Compound	Space group	System	Method	Remark	Result
amorphous indium zinc oxide with an atomic In:Zn ratio of 5:1	-	O atom (bonded to 4 In; 2.63 Å from the defect) at an O vacancy holding two H (charge 0; as two H on metals; the missing O was bonded to 3 In; nearest metals In at 1.8 Å, In at 2.2 Å, In at 2.3 Å, In at 3.1 Å and In at 3.3 Å)	DFT-r2SCAN	such values missed their lab check; a learned potential made the glass; includes a lasting rearrangement of the glass	C_Q (e²qQ/h) of ¹⁷O 1.99 MHz; asymmetry parameter η of the electric field gradient tensor 0.46
amorphous In-Ga-Zn oxide (In:Ga:Zn = 2:3:1)	-	Ga atom (bonded to 4 O; 3.86 Å from the defect) at an O vacancy with one H 3.4 Å away (charge -1; as H on metal; the missing O was bonded to 2 In, 1 Ga and 1 Zn; the metals nearest to the vacant site are In at 1.5 Å, In at 1.8 Å, In at 2.6 Å, In at 2.8 Å and Ga at 3.4 Å)	DFT-r2SCAN	such values missed their lab check; a learned potential made the glass; metals trap two of the electrons, and in HSE06 such forms are almost never as stable as charge +1	⁷¹Ga C_Q -19.6 MHz; asymmetry parameter η of the electric field gradient tensor 0.20
wurtzite AlN	P63mc	Sr on Al's site, charge +1, spin 1, about Cs symmetry, nucleus: N with 4 Al at 1.85 to 1.90 Å, 2.78 Å from the atom with the most spin, mean of 2 alike	DFT-HSE06	the sign means little, as η is near 1	e²Qq/h (¹⁴N) 0.11 MHz; η_Q 0.99
C on O's site near the interface of amorphous SiO2 on amorphous InGaZnO4 (model 2)	-	3.4 angstroms inside the InGaZnO4 (amorphous) from interface 2	TASK	one site in one model; includes a wider rearrangement of the stack; an unsure charge correction; its depth differs with its charge; the same calculation in HSE06 missed its lab check	defect level (+6/+4) above E_V of a-InGaZnO4 1.38 eV
Si vacancy near the interface of nitrided SiO2 on Si(110)	-	Si side of interface 1, 8.4 Å in, site bound to 4 Si	DFT-HSE06	one site in one model; this method missed its lab check	U_eff (q = +1) 0.16 eV; U_eff (q = 0) 0.69 eV; U_eff (q = -1) 0.06 eV
thermal atomic layer deposition of molybdenum on Mo(111) from Mo(η3-allyl)Cp(CO)2 with HCOOH as the co-reactant	-	doses: 10 Pa for 2 s then 100 Pa for 10 s, with 5 s purges	a mean-field microkinetic model on RPBE//rev-vdW-DF2 (worse than guessing on published processes)	this model missed its lab check; the precursor already loosens a ligand as it lands; the model has no sink for the precursor's carbon, so any that stays limits growth; no sign that the precursor is stable; saturation is unsure, as dense layers rebuild the surface	upper bound of the ALD temperature window, 50–400 °C scan 400 °C
AlH3(a) → AlH2(a) + H(a) on the Al-terminated (100) face of NiAl	-	-	optB88-vdW//rev-vdW-DF2	the same calculation in rev-vdW-DF2 missed its lab check	activation barrier relative to the adsorbed reactant 0.40 eV; transition-state energy relative to the gas-phase reactant -2.42 eV
4H-SiC	P63mc	B on C's site next to Mg on Si's site, on the quasi-cubic site of C and the quasi-cubic site of Si, net spin 0 μB at charge -1 and 1 μB at charge -2, in a metastable form at charge -1	DFT-r2SCAN	-	mass-weighted atomic displacement between the relaxed -1 and -2 charge states 0.75 amu^½ Å; largest atomic displacement between the -1 and -2 charge states 0.12 Å
SiO2(101) (α-cristobalite, single SiOH: 4.9 nm⁻²)	-	N atom (in a molecule with no bond to the surface; bonded to B and 2 C; accepting an H bond from O; one of 3 alike) of intact adsorbed B(NMe2)3, θ = 0.61 nm⁻²	r²SCAN ΔSCF on r²SCAN+rVV10 geometries	its lab check passed, but had no case like this	N 1s binding energy (referenced to the vacuum level of the adsorbate-free surface, calibrated to one measured line) 404.50 eV
clean monoclinic HfO2(-111) surface	-	one impact of a neutral 50 eV Ar atom, incident at 75° from the normal, on a line that passes 0.52 Å from O at the top and 1.84 Å from Hf 0.9 Å below the top, slab at 0 K	PBEsol on r²SCAN geometries	not checked against measurements; one trajectory, not a mean; too near zero to tell its sign	post-impact energy of the relaxed slab and all species leaving it, kinetic energy excluded, with respect to the original slab and the isolated projectile -0.02 eV
wurtzite gallium(III) nitride	-	interstitial molybdenum (Mo_{i}), charge +2, spin 1, about Cs symmetry, nucleus: Ga with 3 N at 1.81 to 2.07 Å, 1 Mo at 2.31 Å and 1 Ga at 2.73 Å, 2.31 Å from the atom with the most spin	r²SCAN on HSE06 geometries	-	C_Q(⁶⁹Ga) -83.4 MHz; spin density integrated over the atom's Voronoi cell -0.011 electrons
VN	P-6m2	Mo migration by the vacancy mechanism, on V's site, paired with a vacancy of V	PBEsol on r²SCAN geometries	not checked against measurements; activation energies built on it missed their lab check	migration energy along [001] 3.11 eV; upper limit on the migration energy for diffusion in all three dimensions 3.88 eV; energy of the highest solute–vacancy exchange transition state above the lowest-energy solute–vacancy pair 3.11 eV
Ti	P63/mmc	La on Ti's site at the I2 stacking fault on (0001)	DFT-r2SCAN	not checked against measurements	E_seg at the site nearest the fault plane, negative for binding -0.610 eV
rhombohedral perovskite lanthanum aluminum oxide	-	tin dopant on an aluminum site (Sn_{Al}), total magnetization (μB): 1 for q = 0, 0 for q = -1	HISS	one charge is never the lowest (negative U); this method missed its lab check	(0/-1) level relative to the valence band maximum 5.43 eV; (0/-1) level's depth below the conduction band minimum 0.73 eV
BN (boron nitride)	F-43m	carbon-carbon pair (C_{B}–C_{B}), charge +1, spin 1/2, about Cs symmetry, nucleus: N with 1 C at 1.42 Å and 2 B at 1.53 Å, 2.09 Å from the atom with the most spin	DFT-HSE06	-	principal component of A(¹⁴N) with the smallest absolute value 60.9 MHz; intermediate-magnitude principal value of the ¹⁴N hyperfine tensor 61.1 MHz; principal ¹⁴N hyperfine coupling constant of largest magnitude 88.2 MHz; core contribution to A_iso(¹⁴N) -8.00 MHz
HI* dissociation to H* + I* on Si-precovered (7.9 nm⁻²) Si-terminated TaSi2(10-12)	-	slab area 1.53 × 10⁻¹⁴ cm² per cell	optB88-vdW//rev-vdW-DF2	not checked against measurements; the surface itself rearranges	reaction energy for separately adsorbed reactants and products -1.09 eV
SrO-terminated, hydroxylated and reconstructed tetragonal SrTiO3(001) surface with two-Sr-bridging OH and lattice OH, after uptake of 6.6 HCl per nm²	-	removal of one surface atom as SrCl2(g), periodic surface cell, 1.21 nm² in area	rev-vdW-DF2//r²SCAN+rVV10	not checked against measurements; a rebuilt layer, which a real surface needn't reach; an upper bound	energy of removal at the most favourable site found, using surface ligands where any are needed 3.75 eV
diamond cubic Si	Fd-3m	Bi on Si's site next to interstitial Si, charge 0, spin 1/2, about Cs symmetry, nucleus: Si with 4 Si at 2.33 to 2.41 Å, 3.22 Å from the atom with the most spin, mean of 2 alike	PBEsol on HSE06 geometries	-	spin density integrated over the atom's Voronoi cell 0.019 electrons
adsorbate-free Ir (111) facet	-	C atom (bonded to 3 H and C; one of 6 alike) of intact adsorbed W(NtBu)2(NMe2)2, θ = 0.63 nm⁻²	r²SCAN+rVV10	-	bonded C–H distance 1.09 Å; C–C bond length 1.53 Å; z coordinate relative to the highest non-hydrogen atom of the slab without adsorbate 5.0 Å
m-zirconium oxide	-	vacancy-germanium pair (V_{O}–Ge_{Zr}), charge +1, spin 1/2, on the O site with 3 Zr at a mean 2.09 Å, about C1 symmetry, nucleus: Zr with 7 O at 2.06 to 2.28 Å, 3.72 Å from the atom with the most spin	PBEsol on HSE06 geometries	this charge is never the stable one; the isotropic part lacks core polarization	b(⁹¹Zr) (axial hf coupling, A∥ = a + 2b) -0.80 MHz
supported Mg_5 cluster on bare RuO2(110)	-	lowest-lying isomer found, unreacted with the support	r²SCAN+rVV10	this method missed its lab check; a larger cell may hold a lower, longer shape; rests on an intact structure that is metastable against reacting with the surface; the slab's magnetism may be an artefact	binding energy per atom relative to isolated adatoms (positive = bound) -0.22 eV; binding energy of one atom to the rest of the adsorbed cluster, relative to an isolated adatom (positive if bound) -0.78 eV; per-atom energy with the bulk metal as zero -1.49 eV; per-atom atomization energy of the supported cluster, to free atoms and the bare surface 3.31 eV; binding energy relative to separate adsorbed clusters of 3 and 2 atoms (positive if bound) -0.72 eV
β-Si3N4(0001) with 6.0 NH2 and 6.0 NH per nm²	-	band of the Hf-N stretch of NH2 bonded to Hf (the lower in wavenumber of 2 such; one mode per cell) at the reacting site before the step N-HfCl(NH2)2* + NH3 → N-Hf(NH2)3* + HCl (earlier: HfCl4 binds at N-H and loses Cl as HCl, then NH3 replaces the grafted group's Cl with NH2, releasing HCl (twice)), 1.5 nm² cell	r²SCAN+rVV10	not checked against measurements; less sure, as it couples to atoms that were held	IR intensity per cell with the field normal to the surface 2.1 km/mol
hydroxylated α-Al2O3(0001) surface with 15.3 bridging OH groups per nm²	-	C atom (in a molecule with no bond to the surface; bonded to O and 2 C; one of 2 alike) of intact adsorbed 2,2,6,6-tetramethyl-3,5-heptanedione (enol), θ = 0.73 nm⁻²	r²SCAN ΔSCF on r²SCAN+rVV10 geometries	not checked against measurements	initial-state part of the C 1s shift (relative to C bonded to O and 2 C in gaseous Hthd, a mean over 2 such atoms) 0.34 eV
CH4 at the mono-Cl-terminated Ge(111) surface, one Cl per topmost Ge	-	undissociated, 0.80 molecules/nm²	r²SCAN+rVV10	not checked against measurements	binding energy to the surface (negative if bound) -0.10 eV
AlAs (F-43m) with 6.25% of the As atoms replaced by Te (1.4×10²¹ cm⁻³)	-	neutral dopants in a periodic supercell, undoped r2SCAN lattice parameters, without SOC	HSE06 on r²SCAN geometries	this method missed its lab check	calculated energy gap change of the dopant-free host with an equal number of excess electrons in a homogeneous neutralizing background -0.069 eV; optical effective mass of the undoped host with the same number of electrons added in a jellium background 0.417 mₑ; bare free-carrier plasmon energy of the impurity-free host with the same number of added electrons in jellium 2.13 eV
interstitial hydrogen in amorphous indium germanium oxide (In:Ge = 5:1)	-	S2 (155-atom structural model)	r²SCAN + transition-state theory	a learned potential made the glass; the activation energy is too high, to judge by measurements on In-Ga-Zn oxides; corrected for the glass's own relaxation	log10 D (cm²/s) at 100 °C, q = +1 -19.7; log10 D (cm²/s) at 200 °C, q = +1 -15.9; log10 D (cm²/s) at 300 °C, q = +1 -13.4; log10 D (cm²/s) at 400 °C, q = +1 -11.7
gaseous MoHCl	-	name: chlorohydridomolybdenum	binary-encounter-Bethe (BEB) theory on G0W0 levels//ωB97X-D3(BJ)	not checked against measurements	peak value of the total electron ionisation cross-section Q_ion 10.4 Å²; electron impact energy at maximum σ_ion 64 eV
rhenium adatom on tungsten (100)	-	-	DFT-PBEsol	the same calculation in r2SCAN+rVV10 missed its lab check on metal adatoms	adatom binding energy relative to the free atom (negative = bound) -8.503 eV
ZrB2	P6/mmm	AlB2-type structure, in tension along [10-10], other stresses relaxed	DFT-r2SCAN	-	effective elastic modulus of the slowest sound wave at tensile strain ε = 8.8% 47.7 GPa
V2N (divanadium nitride)	P-31m	diffusion of interstitial carbon, on the way C takes a site of N and pushes that atom out, at the highest saddle for diffusion in three dimensions, C next to 6 V	DFT-r2SCAN	-	net Bader charge of carbon -1.40 e; Bader atomic volume of carbon 10.1 Å^3
gaseous YCl2(NCO)	-	name: dichloro(isocyanato)yttrium	binary-encounter-Bethe (BEB) theory on G0W0 levels//ωB97X-D3(BJ)	not checked against measurements	total electron-impact ionization cross section Q_ion(100 eV) 15.2 Å²; total electron-impact ionization cross section Q_ion(200 eV) 12.1 Å²; total electron-impact ionization cross section Q_ion(500 eV) 7.16 Å²; total electron-impact ionization cross section Q_ion(1000 eV) 4.35 Å²
the reaction H2O* → OH* + H* on Ru(10-15) precovered with 1.2 chd per nm²	-	1.69 nm² cell, chd: 1,3-cyclohexadiene	RPBE//rev-vdW-DF2	not checked against measurements	reaction energy for separately adsorbed reactants and products -0.77 eV